First-principles data

Compound	Case	Method	Remark	⁷¹Ga quadrupole coupling constant (C_Q) [MHz]	η (EFG)
amorphous InGaZnO4 of low density (5.53 g/cm³)	Ga atom (bonded to 4 O; to 5 O without the defect; 2.48 Å from the defect) at an O vacancy (charge 0; the missing O was bonded to 2 In and 2 Ga; nearest metals Ga at 1.7 Å, In at 1.8 Å, In at 2.4 Å, Ga at 2.5 Å and In at 3.3 Å)	r2SCAN	such values missed their lab check; a learned potential made the glass	13.9	0.48